Simulation summary

gaseous TaCl(OMe)⁻, triplet, anion of: chloro(methoxo)tantalum by ωB97X-D3(BJ) (remark: a ground state's spin is unsure) → ZPE 1.144 eV, lowest harmonic vibrational frequency 41 1/cm, highest harmonic frequency 3048 1/cm